Relaxed structures from a DFT study of interstitial N at the perfect screw dislocation in Ge (Fd-3m)

They can include metastable forms and reference structures, such as a clean host or a free molecule. Learned potentials proposed many of the starting structures, and made any amorphous part.

The defect in the dipole's cell (Ge576N, net moment 1 μB), relaxed in r2SCAN:
577
Lattice="21.2816 -19.7002 2.0054 20.7081 19.7002 -2.014 0 0 16.0607" pbc="T T T"
Ge 30.179 10.271 -1.02
Ge 27.84 9.513 -0.798
Ge 13.868 6.904 -0.652
Ge 13.869 9.364 -0.717
Ge 25.529 6.233 -0.59
Ge 16.186 10.209 -0.582
Ge 23.177 10.292 -0.576
Ge 25.488 13.596 -0.616
Ge 18.56 6.141 -0.485
Ge 20.874 6.987 -0.48
Ge 20.86 9.447 -0.526
Ge 16.178 12.671 -0.547
Ge 23.166 12.753 -0.521
Ge 18.494 13.511 -0.475
Ge 18.599 3.683 -0.334
Ge 18.464 15.97 -0.338
Ge 20.772 16.823 -0.318
Ge 30.055 0.631 -0.06
Ge 20.7 19.278 -0.057
Ge 16.463 0.384 -0.015
Ge 23.416 0.446 0.015
Ge 40.785 0.402 0.006
Ge 14.203 -0.47 0.059
Ge 5.832 0.469 0.085
Ge 21.102 -2.865 0.291
Ge 25.766 -3.66 0.431
Ge 14.126 -2.933 0.38
Ge 5.712 2.917 0.374
Ge 36.067 3.632 0.378
Ge 33.752 2.771 0.488
Ge 28.072 -2.794 0.591
Ge 8.047 3.664 0.634
Ge 11.833 -6.285 0.743
Ge 11.844 -3.867 0.668
Ge 8.046 6.142 0.74
Ge 31.371 7.005 0.849
Ge 30.453 -6.982 0.899
Ge 31.371 9.459 0.934
Ge 30.461 -9.448 0.968
Ge 10.359 9.41 1.024
Ge 9.477 -6.971 1.074
Ge 10.361 6.944 1.101
Ge 32.758 -6.153 1.239
Ge 29.025 3.93 1.213
Ge 29.018 6.335 1.163
Ge 12.691 10.197 1.242
Ge 32.734 -3.664 1.339
Ge 26.68 10.298 1.271
Ge 26.676 12.765 1.338
Ge 7.065 -2.772 1.435
Ge 12.76 2.798 1.412
Ge 15.055 6.108 1.404
Ge 24.366 7.016 1.446
Ge 17.362 9.406 1.442
Ge 24.354 9.477 1.414
Ge 14.999 13.49 1.446
Ge 26.75 3.018 1.523
Ge 22.051 6.172 1.534
Ge 17.374 6.945 1.494
Ge 19.679 10.247 1.481
Ge 19.665 12.706 1.525
Ge 21.979 13.55 1.511
Ge 4.748 -3.637 1.556
Ge 35.07 -2.924 1.59
Ge 15.078 3.646 1.558
Ge 10.761 -0.564 1.679
Ge 19.779 2.861 1.707
Ge 22.086 3.711 1.677
Ge 21.944 16.007 1.657
Ge 26.904 0.579 1.819
Ge 34.886 -0.481 1.904
Ge 17.568 -0.448 2.049
Ge 2.278 0.437 1.985
Ge 12.98 0.371 1.972
Ge 19.875 0.407 2.002
Ge 37.234 0.371 1.993
Ge 24.619 -0.375 2.105
Ge 6.974 -0.34 2.114
Ge 20.027 -16.842 2.27
Ge 22.335 -15.99 2.294
Ge 22.287 -3.68 2.335
Ge 17.611 -2.905 2.29
Ge 37.23 2.821 2.345
Ge 22.314 -13.532 2.433
Ge 19.972 -6.989 2.449
Ge 15.301 -3.746 2.388
Ge 24.615 -2.843 2.403
Ge 4.539 3.734 2.388
Ge 17.658 -12.759 2.468
Ge 24.63 -12.696 2.514
Ge 17.654 -10.295 2.526
Ge 19.973 -9.454 2.487
Ge 15.312 -6.202 2.524
Ge 22.292 -6.146 2.467
Ge 30.103 0.682 2.457
Ge 15.337 -13.597 2.553
Ge 24.628 -10.238 2.553
Ge 26.942 -6.947 2.641
Ge 10.63 -2.889 2.615
Ge 32.572 3.677 2.624
Ge 12.998 -9.478 2.726
Ge 26.944 -9.401 2.699
Ge 12.998 -7.031 2.737
Ge 29.268 -3.682 2.747
Ge 29.269 -6.149 2.839
Ge 9.202 3.004 2.769
Ge 32.559 6.137 2.775
N 28.356 0.113 2.909
Ge 30.181 10.272 3.004
Ge 9.105 0.595 3.051
Ge 30.235 3.027 3.101
Ge 33.967 -7.046 3.24
Ge 8.302 -6.124 3.156
Ge 11.551 6.109 3.179
Ge 8.317 -3.651 3.279
Ge 11.556 3.639 3.321
Ge 27.859 7.019 3.256
Ge 13.862 9.399 3.301
Ge 27.851 9.482 3.256
Ge 31.553 -2.879 3.367
Ge 25.538 6.197 3.447
Ge 13.874 6.933 3.368
Ge 16.186 10.218 3.432
Ge 23.173 10.281 3.437
Ge 25.482 13.582 3.386
Ge 18.552 6.133 3.526
Ge 20.868 6.978 3.53
Ge 20.855 9.439 3.485
Ge 16.173 12.678 3.464
Ge 23.163 12.741 3.489
Ge 18.488 13.52 3.539
Ge 36.257 -3.75 3.587
Ge 3.54 -2.835 3.625
Ge 16.274 2.82 3.624
Ge 25.569 3.734 3.568
Ge 38.567 -2.91 3.688
Ge 23.26 2.894 3.705
Ge 18.587 3.673 3.672
Ge 18.458 15.98 3.675
Ge 20.765 16.828 3.699
Ge 38.495 -0.452 3.93
Ge 3.374 -0.393 3.98
Ge 21.055 -0.42 4.031
Ge 33.716 0.344 4.022
Ge 16.328 0.374 3.998
Ge 23.354 0.439 4.017
Ge 40.805 0.4 3.984
Ge 20.68 19.281 3.977
Ge 14.005 -0.487 4.105
Ge 5.634 0.457 4.065
Ge 23.514 -16.811 4.273
Ge 18.841 -16.034 4.31
Ge 18.781 -3.726 4.314
Ge 21.092 -2.876 4.3
Ge 31.354 -0.549 4.294
Ge 18.801 -6.185 4.448
Ge 14.121 -2.935 4.392
Ge 5.711 2.918 4.391
Ge 36.036 3.632 4.416
Ge 18.822 -13.573 4.456
Ge 25.804 -13.51 4.525
Ge 21.14 -12.731 4.451
Ge 21.134 -10.271 4.498
Ge 23.453 -9.438 4.547
Ge 16.485 -7.021 4.519
Ge 23.447 -6.979 4.504
Ge 25.756 -3.699 4.485
Ge 14.175 -12.769 4.611
Ge 16.487 -9.48 4.55
Ge 25.769 -6.157 4.616
Ge 11.785 -3.682 4.645
Ge 28.51 -0.574 4.628
Ge 33.707 2.791 4.559
Ge 28.127 -12.699 4.704
Ge 14.173 -10.317 4.684
Ge 28.127 -10.243 4.723
Ge 11.786 -6.161 4.745
Ge 28.11 -2.993 4.746
Ge 7.992 3.853 4.691
Ge 8.002 6.271 4.773
Ge 30.456 -7.001 4.918
Ge 31.358 6.942 4.859
Ge 31.356 9.412 4.946
Ge 30.457 -9.46 4.979
Ge 10.364 9.417 5.042
Ge 9.47 -6.962 5.103
Ge 10.358 6.958 5.11
Ge 32.806 -6.285 5.232
Ge 29.049 6.107 5.2
Ge 32.807 -3.86 5.296
Ge 29.061 3.608 5.274
Ge 12.691 10.209 5.286
Ge 26.662 10.317 5.282
Ge 7.074 -2.815 5.416
Ge 15.052 6.092 5.415
Ge 24.347 9.472 5.427
Ge 26.658 12.774 5.356
Ge 12.77 2.759 5.457
Ge 22.042 6.172 5.546
Ge 17.372 6.939 5.509
Ge 24.357 7.01 5.458
Ge 17.361 9.402 5.454
Ge 19.68 10.246 5.492
Ge 19.668 12.707 5.534
Ge 15.006 13.489 5.468
Ge 21.985 13.554 5.521
Ge 4.753 -3.659 5.557
Ge 35.083 -2.931 5.595
Ge 26.729 2.855 5.571
Ge 15.086 3.624 5.575
Ge 9.074 0.546 5.694
Ge 19.767 2.86 5.715
Ge 22.074 3.712 5.686
Ge 21.954 16.014 5.665
Ge 35.069 -0.466 5.896
Ge 17.56 -0.454 6.008
Ge 6.855 -0.389 5.979
Ge 2.276 0.435 6.048
Ge 19.85 0.403 5.978
Ge 26.803 0.406 6.031
Ge 37.358 0.372 5.979
Ge 24.49 -0.428 6.063
Ge 12.863 0.326 6.133
Ge 20.03 -16.847 6.276
Ge 22.339 -16.001 6.303
Ge 22.245 -3.705 6.349
Ge 17.599 -2.909 6.294
Ge 37.255 2.817 6.347
Ge 22.318 -13.543 6.446
Ge 15.291 -3.758 6.405
Ge 24.559 -2.872 6.416
Ge 4.535 3.732 6.4
Ge 17.647 -12.763 6.489
Ge 24.634 -12.707 6.53
Ge 17.646 -10.301 6.544
Ge 19.964 -9.462 6.507
Ge 19.957 -7.003 6.469
Ge 15.305 -6.217 6.531
Ge 22.273 -6.164 6.485
Ge 15.326 -13.603 6.585
Ge 24.625 -10.252 6.57
Ge 9.204 2.868 6.636
Ge 12.979 -9.496 6.711
Ge 26.953 -9.451 6.714
Ge 12.981 -7.034 6.701
Ge 26.947 -6.993 6.665
Ge 32.492 3.633 6.69
Ge 29.299 -3.805 6.804
Ge 10.631 -3.018 6.779
Ge 32.517 6.109 6.815
Ge 29.287 -6.239 6.903
Ge 31.685 -0.615 7.008
Ge 30.173 10.251 7.01
Ge 10.733 -0.61 7.066
Ge 8.279 -6.122 7.181
Ge 31.624 -3.041 7.247
Ge 11.532 6.102 7.188
Ge 27.843 7.012 7.209
Ge 27.841 9.469 7.231
Ge 33.97 -7.033 7.299
Ge 8.277 -3.654 7.327
Ge 30.185 2.84 7.343
Ge 11.517 3.629 7.306
Ge 13.871 9.362 7.31
Ge 25.532 6.176 7.446
Ge 13.87 6.902 7.377
Ge 16.187 10.208 7.447
Ge 23.175 10.291 7.449
Ge 25.484 13.598 7.41
Ge 18.557 6.141 7.542
Ge 20.871 6.986 7.545
Ge 20.857 9.447 7.501
Ge 16.181 12.67 7.478
Ge 23.163 12.753 7.506
Ge 36.265 -3.752 7.595
Ge 3.56 -2.837 7.629
Ge 16.289 2.828 7.649
Ge 25.554 3.711 7.574
Ge 18.495 13.512 7.552
Ge 38.569 -2.908 7.71
Ge 23.239 2.883 7.711
Ge 18.594 3.682 7.69
Ge 18.467 15.971 7.687
Ge 20.773 16.826 7.708
Ge 33.82 0.312 7.912
Ge 38.494 -0.453 7.971
Ge 3.511 -0.391 8
Ge 20.978 -0.427 8.037
Ge 16.46 0.381 8.003
Ge 23.274 0.427 8
Ge 40.784 0.405 8.011
Ge 20.699 19.281 7.958
Ge 14.201 -0.473 8.082
Ge 27.821 -0.414 8.138
Ge 5.832 0.469 8.114
Ge 23.507 -16.809 8.297
Ge 18.855 -16.027 8.318
Ge 18.758 -3.729 8.328
Ge 21.063 -2.882 8.313
Ge 14.122 -2.937 8.407
Ge 30.04 0.534 8.369
Ge 5.712 2.916 8.404
Ge 36.061 3.624 8.417
Ge 18.831 -13.569 8.467
Ge 21.146 -12.728 8.461
Ge 21.138 -10.269 8.512
Ge 16.465 -7.031 8.537
Ge 23.448 -6.974 8.517
Ge 18.781 -6.189 8.463
Ge 25.754 -3.687 8.481
Ge 33.747 2.755 8.537
Ge 25.806 -13.512 8.55
Ge 14.142 -12.777 8.633
Ge 16.47 -9.491 8.567
Ge 23.456 -9.432 8.56
Ge 25.769 -6.147 8.622
Ge 28.073 -2.849 8.645
Ge 14.143 -10.308 8.699
Ge 11.841 -3.874 8.698
Ge 8.048 3.66 8.666
Ge 28.122 -12.683 8.774
Ge 28.127 -10.233 8.776
Ge 11.829 -6.294 8.773
Ge 8.048 6.137 8.774
Ge 31.347 6.975 8.888
Ge 30.471 -9.484 9.018
Ge 30.479 -7.031 8.96
Ge 31.357 9.436 8.968
Ge 9.473 -6.987 9.104
Ge 10.366 6.931 9.14
Ge 10.368 9.392 9.069
Ge 28.994 6.276 9.214
Ge 32.785 -6.19 9.27
Ge 28.982 3.852 9.276
Ge 12.7 10.183 9.278
Ge 26.676 10.298 9.286
Ge 32.786 -3.711 9.362
Ge 12.762 2.796 9.443
Ge 15.056 6.108 9.435
Ge 24.351 9.474 9.434
Ge 26.674 12.765 9.359
Ge 7.063 -2.773 9.465
Ge 17.376 6.944 9.525
Ge 24.361 7.012 9.46
Ge 17.361 9.405 9.473
Ge 19.678 10.247 9.51
Ge 15.012 13.481 9.48
Ge 21.976 13.553 9.539
Ge 4.745 -3.636 9.585
Ge 35.109 -2.937 9.617
Ge 26.708 2.909 9.604
Ge 15.081 3.645 9.589
Ge 22.045 6.171 9.559
Ge 19.662 12.708 9.556
Ge 10.766 -0.565 9.711
Ge 19.766 2.859 9.735
Ge 22.072 3.71 9.701
Ge 21.94 16.01 9.687
Ge 35.01 -0.485 9.907
Ge 2.277 0.44 10.008
Ge 12.988 0.369 10.004
Ge 19.835 0.406 10.031
Ge 26.622 0.45 10.015
Ge 37.316 0.377 10.005
Ge 17.541 -0.452 10.079
Ge 24.37 -0.405 10.068
Ge 6.972 -0.341 10.144
Ge 20.03 -16.841 10.293
Ge 22.338 -15.987 10.321
Ge 17.598 -2.91 10.321
Ge 15.291 -3.754 10.419
Ge 22.237 -3.705 10.356
Ge 24.542 -2.853 10.41
Ge 37.256 2.826 10.369
Ge 4.54 3.736 10.417
Ge 22.316 -13.53 10.462
Ge 17.652 -12.766 10.5
Ge 24.632 -12.692 10.545
Ge 19.963 -9.464 10.518
Ge 19.954 -7.004 10.479
Ge 22.268 -6.163 10.496
Ge 15.331 -13.607 10.587
Ge 17.645 -10.305 10.557
Ge 24.632 -10.233 10.584
Ge 15.302 -6.211 10.555
Ge 10.632 -2.891 10.645
Ge 26.951 -9.394 10.732
Ge 26.958 -6.937 10.676
Ge 32.55 3.654 10.665
Ge 12.984 -9.494 10.758
Ge 12.989 -7.044 10.768
Ge 29.314 -3.672 10.764
Ge 9.204 3.001 10.801
Ge 32.545 6.122 10.814
Ge 29.296 -6.146 10.877
Ge 30.098 0.609 10.979
Ge 30.177 10.278 11.031
Ge 9.105 0.592 11.082
Ge 8.301 -6.125 11.182
Ge 30.198 3.026 11.202
Ge 11.555 6.101 11.216
Ge 33.985 -7.063 11.277
Ge 8.318 -3.651 11.307
Ge 27.835 7.051 11.271
Ge 13.865 9.397 11.341
Ge 27.841 9.504 11.274
Ge 31.632 -2.91 11.378
Ge 11.559 3.633 11.356
Ge 13.877 6.929 11.403
Ge 25.481 13.585 11.41
Ge 25.52 6.216 11.469
Ge 20.855 9.439 11.514
Ge 16.19 10.215 11.467
Ge 23.172 10.286 11.459
Ge 16.175 12.676 11.503
Ge 23.162 12.745 11.515
Ge 36.278 -3.759 11.622
Ge 25.534 3.759 11.59
Ge 18.553 6.133 11.558
Ge 20.869 6.978 11.56
Ge 18.49 13.519 11.575
Ge 38.584 -2.911 11.721
Ge 3.537 -2.833 11.654
Ge 16.277 2.82 11.658
Ge 23.236 2.898 11.734
Ge 18.589 3.672 11.708
Ge 18.458 15.98 11.716
Ge 20.765 16.828 11.735
Ge 27.985 -0.348 11.912
Ge 38.54 -0.452 11.961
Ge 3.366 -0.39 12.008
Ge 16.335 0.375 12.044
Ge 23.268 0.445 12.045
Ge 33.991 0.381 12.018
Ge 40.836 0.404 12.014
Ge 20.68 19.281 12.02
Ge 14.011 -0.486 12.144
Ge 20.997 -0.42 12.07
Ge 5.63 0.458 12.094
Ge 23.515 -16.809 12.301
Ge 18.86 -16.025 12.338
Ge 18.769 -3.73 12.346
Ge 21.074 -2.876 12.329
Ge 31.788 -0.581 12.273
Ge 14.124 -2.934 12.426
Ge 5.709 2.919 12.421
Ge 36.075 3.653 12.441
Ge 18.832 -13.565 12.485
Ge 21.149 -12.721 12.48
Ge 21.141 -10.26 12.528
Ge 23.456 -6.958 12.528
Ge 18.792 -6.188 12.479
Ge 25.75 -3.646 12.479
Ge 25.806 -13.508 12.555
Ge 14.166 -12.78 12.643
Ge 16.481 -9.485 12.58
Ge 23.461 -9.42 12.575
Ge 16.478 -7.026 12.55
Ge 25.777 -6.115 12.633
Ge 28.067 -2.783 12.608
Ge 33.76 2.812 12.569
Ge 28.129 -12.697 12.734
Ge 14.166 -10.325 12.715
Ge 11.787 -3.68 12.676
Ge 7.991 3.853 12.721
Ge 28.13 -10.24 12.755
Ge 11.786 -6.159 12.775
Ge 8.002 6.271 12.802
Ge 30.466 -6.997 12.95
Ge 31.361 6.974 12.888
Ge 30.459 -9.458 13.014
Ge 31.361 9.438 12.975
Ge 9.469 -6.957 13.131
Ge 10.358 6.959 13.141
Ge 10.364 9.42 13.073
Ge 29.032 6.21 13.223
Ge 32.82 -6.3 13.267
Ge 32.825 -3.879 13.34
Ge 29.025 3.75 13.288
Ge 12.689 10.213 13.323
Ge 26.658 10.335 13.306
Ge 7.074 -2.814 13.444
Ge 15.055 6.091 13.45
Ge 26.657 12.786 13.382
Ge 12.773 2.757 13.492
Ge 17.375 6.938 13.542
Ge 24.348 7.035 13.481
Ge 17.364 9.401 13.489
Ge 24.343 9.49 13.453
Ge 19.683 10.245 13.524
Ge 15.003 13.49 13.505
Ge 4.752 -3.656 13.584
Ge 35.103 -2.937 13.627
Ge 26.714 2.95 13.592
Ge 15.089 3.623 13.609
Ge 22.042 6.176 13.58
Ge 19.67 12.706 13.568
Ge 21.987 13.552 13.553
Ge 9.072 0.547 13.724
Ge 22.076 3.715 13.726
Ge 21.955 16.013 13.699
Ge 19.772 2.861 13.754
Ge 35.19 -0.471 13.943
Ge 26.803 0.496 13.859
Ge 6.852 -0.388 14.008
Ge 24.51 -0.38 14.043
Ge 19.871 0.409 14.049
Ge 37.445 0.38 14.027
Ge 17.576 -0.448 14.063
Ge 2.276 0.435 14.085
Ge 12.865 0.326 14.169
Ge 20.043 -16.843 14.306
Ge 22.349 -15.994 14.333
Ge 17.608 -2.904 14.333
Ge 15.299 -3.751 14.44
Ge 22.259 -3.685 14.371
Ge 24.568 -2.829 14.426
Ge 37.278 2.825 14.377
Ge 4.536 3.735 14.431
Ge 22.326 -13.535 14.476
Ge 17.661 -12.749 14.518
Ge 19.972 -9.45 14.536
Ge 19.967 -6.99 14.496
Ge 22.283 -6.146 14.511
Ge 15.344 -13.585 14.613
Ge 24.641 -12.695 14.559
Ge 17.655 -10.289 14.573
Ge 24.634 -10.237 14.598
Ge 15.311 -6.209 14.563
Ge 12.985 -9.482 14.74
Ge 26.96 -9.425 14.738
Ge 12.986 -7.023 14.732
Ge 26.954 -6.96 14.679
Ge 29.262 -3.668 14.746
Ge 9.203 2.869 14.666
Ge 32.53 3.67 14.691
Ge 10.632 -3.015 14.809
Ge 32.538 6.141 14.831
Ge 29.275 -6.141 14.88
Ge 31.753 -0.614 14.852
Ge 10.732 -0.608 15.098
Ge 8.28 -6.116 15.209
Ge 11.531 6.103 15.217
Ge 27.838 7.071 15.242
Ge 33.964 -7.027 15.346
Ge 31.608 -3.01 15.251
Ge 30.196 2.977 15.272
Ge 11.516 3.63 15.335
Ge 8.279 -3.649 15.356
Ge 36.255 -3.751 15.641
Ge 25.549 3.786 15.595
Ge 3.562 -2.84 15.661
Ge 16.293 2.829 15.684
Ge 38.562 -2.907 15.751
Ge 23.264 2.899 15.75
Ge 27.86 -0.388 15.904
Ge 33.84 0.327 15.88
Ge 38.495 -0.454 16.044
Ge 3.512 -0.392 16.035
Ge 21.08 -0.406 16.095
Ge 23.508 -16.808 16.33
Ge 18.872 -16.018 16.35
Ge 18.786 -3.712 16.363
Ge 18.841 -13.56 16.497
Ge 21.154 -12.719 16.491
Ge 21.146 -10.26 16.54
Ge 23.459 -6.959 16.542
Ge 18.798 -6.175 16.494
Ge 25.807 -13.508 16.579
Ge 16.483 -9.476 16.596
Ge 23.463 -9.42 16.589
Ge 16.48 -7.016 16.567
Ge 25.778 -6.127 16.642
Ge 14.16 -12.755 16.658
Ge 14.156 -10.288 16.727
Ge 28.122 -12.675 16.801
Ge 28.125 -10.223 16.799
